DFT results

Within AM05, a Ga_Ge center (site 4 of 5) in Ge15Si (Fmm2) (site fraction 1/30) (remark: doubtful: it includes the strain energy of another functional's geometry) is found to have a ΔE_sub of 0.12 eV.